Calculated properties

At the LAK level, hexagonal AlSn₂N (No. 194) (on the lattice of InSn2N) (remark: doubtful: the k-mesh, or the interpolation on it, may be too coarse) shows a density of states N(E) averaged over approximately EF ± 0.2 eV of 0.343 states/eV per atom.

According to PBEsol, trigonal NbMoN₂ (No. 164) (-1.5% uniaxial strain along [0001]) has a density of states N(E) averaged over approximately EF ± 0.2 eV of 0.381 states/eV per atom, a Fermi velocity averaged over the Fermi surface of 6.213 10⁵ m/s, an elastic strain energy of 5.452 meV per atom and a uniaxial stress (tension positive) of -11.11 GPa.

According to rSCAN, orthorhombic VWSi₄ (No. 65) has a density of states N(E) averaged over approximately EF ± 0.2 eV of 0.310 states/eV per atom.

At the PBE level, Ge2C (P-3m1) shows a density of states N(E) averaged over approximately EF ± 0.2 eV of 0.209 states/eV per atom.

According to vdW-DF-cx, orthorhombic RuNiGe₂ (No. 26) (-1.2% biaxial strain in the (001) plane) has a density of states N(E) averaged over approximately EF ± 0.2 eV of 0.294 states/eV per atom.

According to PBE+rVV10L, monoclinic InNbS₂Se₂ (No. 6) (+1.5% uniaxial strain along [001]) (remark: doubtful) has a density of states N(E) averaged over approximately EF ± 0.2 eV of 0.234 states/eV per atom.

According to vdW-DF-C09, SnHgTiTe4 (R3m) has a density of states N(E) averaged over approximately EF ± 0.2 eV of 0.520 states/eV per atom, a spin polarization near the Fermi level of 57.49 % and a highest spin magnetic moment among all atomic sites of 0.428 Bohr magnetons.

According to PBEsol, cubic Cu₃HgC (No. 221) (+1.2% biaxial strain in the (001) plane) (remark: doubtful) has a density of states N(E) averaged over approximately EF ± 0.2 eV of 0.302 states/eV per atom.

According to r²SCAN, orthorhombic Ti₃CoPd₂Ge₃ (No. 38) has a density of states N(E) averaged over approximately EF ± 0.2 eV of 0.702 states/eV per atom.

At the PBE+D3(BJ) level, monoclinic NbSnS₂Se₂ (No. 10) (-2.4% biaxial strain in the (100) plane) shows a density of states N(E) averaged over approximately EF ± 0.2 eV of 0.443 states/eV per atom and a half-trace of the in-plane stress tensor (compression negative) of -3.476 GPa.

At the PBE level, Nb6PtAl (Pm-3) shows a density of states N(E) averaged over approximately EF ± 0.2 eV of 1.371 states/eV per atom.

At the PBEsol level, tetragonal Cu₂HfVO₄ (No. 123) shows a density of states N(E) averaged over approximately EF ± 0.2 eV of 0.345 states/eV per atom, a spin polarization near the Fermi level of 35.74 % and a highest spin magnetic moment among all atomic sites of 2.084 Bohr magnetons.

At the PBE+D3(BJ) level, rocksalt LuTe shows a density of states N(E) averaged over approximately EF ± 0.2 eV of 0.538 states/eV per atom and a Fermi velocity averaged over the Fermi surface of 8.323 10⁵ m/s.

According to revTPSS, Ga2NAs (P3m1) has a density of states N(E) averaged over approximately EF ± 0.2 eV of 0.136 states/eV per atom.

According to PBE, hcp Mg (No. 194) (-3.6% biaxial strain in the (11-20) plane) has a density of states N(E) averaged over approximately EF ± 0.2 eV of 0.386 states/eV per atom and a half-trace of the in-plane stress tensor (compression negative) of -2.216 GPa.

At the vdW-DF2 level, monoclinic VPtSe₄ (No. 12) shows a density of states N(E) averaged over approximately EF ± 0.2 eV of 0.430 states/eV per atom, a spin polarization near the Fermi level of 61.94 % and a highest spin magnetic moment among all atomic sites of 1.409 Bohr magnetons.